Calculated properties

pyridine⁺/Co(CO)(NO)⁻ ion-pair formation from gas-phase Co(CO)(NO)(py) by electron impact, e⁻ + Co(CO)(NO)(py) → Co(CO)(NO)⁻ + pyridine⁺ + e⁻ (py: pyridine) was studied in B2GP-PLYP-D3(BJ)//ωB97X-D3(BJ) (remark: not checked against measurements), where its thermochemical threshold Eth(0 K) equals 8.61 eV. Within CCSD(T)//ωB97X-D3(BJ), the gas-phase dissociative electron attachment e⁻ + HfCl4(CO) → HfCl3(CO)⁻ + Cl (remark: not checked against measurements) is found to have a thermochemical threshold Eth(0 K) of 2.62 eV. the gas-phase ion-pair formation e⁻ + TeH(NHtBu) → TeH⁻ + NHtBu⁺ (rearranged) + e⁻ was studied in PBE0-D3(BJ)//ωB97X-D3(BJ) (remark: not checked against measurements), where its thermochemical threshold Eth(0 K) equals 4.86 eV. the gas-phase dissociative ionization e⁻ + PCl2(NHtBu) → PCl(NHtBu) + Cl⁺ + 2 e⁻ was studied in CCSD(T)//ωB97X-D3(BJ) (remark: not checked against measurements), where its thermochemical threshold Eth(0 K) equals 16.35 eV. the gas-phase dissociative ionization e⁻ + MnBr(CO)3 → MnBr(CO)2⁺ + CO + 2 e⁻ was studied in CCSD(T)//ωB97X-D3(BJ) (remark: not checked against measurements; a large triples correction), where its thermochemical threshold Eth(0 K) equals 8.01 eV. the gas-phase ion-pair dissociation e⁻ + SbCl2(NiPr2) → SbCl(NiPr2)⁺ + Cl⁻ + e⁻ was studied in B2GP-PLYP-D3(BJ)//ωB97X-D3(BJ) (remark: not checked against measurements), where its thermochemical threshold Eth(0 K) equals 6.44 eV. Within r2SCAN-D4//ωB97X-D3(BJ), the gas-phase dissociative electron attachment e⁻ + Co(CO)2(NO)(SMe2) → Co(CO)2(SMe2) + NO⁻ (remark: not checked against measurements) is found to have a thermochemical threshold Eth(0 K) of 2.22 eV. the gas-phase dissociative electron attachment e⁻ + Mg(OiPr)2 → Mg(OiPr) + OiPr⁻ was studied in ωB97M-V//ωB97X-D3(BJ) (remark: not checked against measurements), where its thermochemical threshold Eth(0 K) equals 2.40 eV. WFCl4⁺ formation from gas-phase WF2Cl4 (e⁻ + WF2Cl4 → WFCl4⁺ + F + 2e⁻) was studied in CCSD(T)//ωB97X-D3(BJ) (remark: not checked against measurements; some of this molecule's thresholds have a large triples correction), where its thermochemical threshold Eth(0 K) equals 12.55 eV. Within CCSD(T)//ωB97X-D3(BJ), the gas-phase dissociative ionization e⁻ + ScCl3(NCMe) → ScCl3⁺ + MeCN + 2 e⁻ (NCMe: acetonitrile) (remark: not checked against measurements) is found to have a thermochemical threshold Eth(0 K) of 12.55 eV. the gas-phase dissociative electron attachment e⁻ + Ni(dmae)2 → Ni(dmae) + dmae⁻ (dmae: 2-dimethylaminoethoxo) was studied in PBE0-D3(BJ)//ωB97X-D3(BJ) (remark: not checked against measurements), where its thermochemical threshold Eth(0 K) equals 2.63 eV. the gas-phase ion-pair formation e⁻ + SnH2(NMe2) → SnH2⁻ + NMe2⁺ (rearranged) + e⁻ was studied in PBE0-D3(BJ)//ωB97X-D3(BJ) (remark: not checked against measurements), where its thermochemical threshold Eth(0 K) equals 6.25 eV. Within CCSD(T)//ωB97X-D3(BJ), the gas-phase dissociative electron attachment e⁻ + Mg(OH)(OtBu) → Mg(OtBu)⁻ + OH (remark: not checked against measurements) is found to have a thermochemical threshold Eth(0 K) of 3.41 eV. Within PBE0-D3(BJ)//ωB97X-D3(BJ), the gas-phase dissociative electron attachment e⁻ + PtMe2(PMe3) → PtMe(PMe3)⁻ + CH3 (remark: not checked against measurements) is found to have a thermochemical threshold Eth(0 K) of 0.80 eV. the gas-phase dissociative ionization e⁻ + Zn(NMe2)2 → Zn(NMe2) + NMe2⁺ (rearranged) + 2 e⁻ was studied in B2GP-PLYP-D3(BJ)//ωB97X-D3(BJ) (remark: not checked against measurements), where its thermochemical threshold Eth(0 K) equals 8.71 eV. the gas-phase dissociative ionization e⁻ + B(CH2Ph)Cl2 → BCl2 + CH2Ph⁺ + 2 e⁻ was studied in CCSD(T)//ωB97X-D3(BJ) (remark: not checked against measurements), where its thermochemical threshold Eth(0 K) equals 11.18 eV. Within ωB97M-V//ωB97X-D3(BJ), the gas-phase dissociative ionization e⁻ + HfCl3(SMe) → HfCl3 + SMe⁺ (rearranged) + 2 e⁻ (remark: not checked against measurements) is found to have a thermochemical threshold Eth(0 K) of 11.72 eV. Within B2GP-PLYP-D3(BJ)//ωB97X-D3(BJ), the gas-phase dissociative ionization e⁻ + P(NMe2)3 → P(NMe2)2 + NMe2⁺ (rearranged) + 2 e⁻ (remark: not checked against measurements) is found to have a thermochemical threshold Eth(0 K) of 8.64 eV. Within B2GP-PLYP-D3(BJ)//ωB97X-D3(BJ), the gas-phase dissociative ionization e⁻ + Pt(CO)2(py) → Pt(CO)(py) + CO⁺ + 2 e⁻ (py: pyridine) (remark: not checked against measurements) is found to have a thermochemical threshold Eth(0 K) of 14.66 eV. Within CCSD(T)//ωB97X-D3(BJ), the gas-phase ion-pair formation e⁻ + YCl2(NHtBu) → YCl2⁻ + NHtBu⁺ (rearranged) + e⁻ (remark: not checked against measurements) is found to have a thermochemical threshold Eth(0 K) of 7.59 eV. the gas-phase dissociative ionization e⁻ + NiF(iPr-amd) → NiF + iPr-amd⁺ (rearranged) + 2 e⁻ (iPr-amd: N,N'-diisopropylacetamidinato) was studied in r2SCAN-D4//ωB97X-D3(BJ) (remark: not checked against measurements; an electronic state is unsure), where its thermochemical threshold Eth(0 K) equals 9.81 eV. Within r2SCAN-D4//ωB97X-D3(BJ), the gas-phase dissociative ionization e⁻ + PdMe2(PMe3) → PdMe(PMe3)⁺ + CH3 + 2 e⁻ (remark: not checked against measurements) is found to have a thermochemical threshold Eth(0 K) of 7.68 eV. Within CCSD(T)//ωB97X-D3(BJ), the gas-phase dissociative ionization e⁻ + SnH3(NEt2) → SnH2(NEt2)⁺ + H + 2 e⁻ (remark: not checked against measurements) is found to have a thermochemical threshold Eth(0 K) of 9.46 eV. the gas-phase dissociative ionization e⁻ + SiF3(OtBu) → SiF2(OtBu) + F⁺ + 2 e⁻ was studied in CCSD(T)//ωB97X-D3(BJ) (remark: not checked against measurements), where its thermochemical threshold Eth(0 K) equals 24.45 eV.